{"compound": "PtSn4-type IrSn4(001)", "system": "2 Sn termination above Ir", "method": "r²SCAN", "mean in-plane tensile surface stress [N/m]": -0.2}